Q: What does DD-PBE0 on HSE06 geometries give for a Ca atom occupying an Al lattice site (Ca_{Al}) in alpha-Al2O3 (R-3c) (charge +1, spin 1, about C1 symmetry, nucleus: Al with 6 O at 1.85 to 1.97 Å, 1.87 Å from the atom with the most spin)?
A: The quadrupole coupling eQVzz/h of ²⁷Al is 1.14 MHz and the net spin on the atom (in its Voronoi cell) is -0.004 electrons.